crystal  space group  functional  result
Cs₂CuSe₄Zn₂  No. 72  r²SCAN+rVV10  theoretical least direct gap 0.21 eV
Cl₅FeRb₂  No. 123  r²SCAN+U  largest atomic moment 4.03 μB; magnetisation 0.00 T; lead of parallel spins over the best other order -106.2 meV per magnetic atom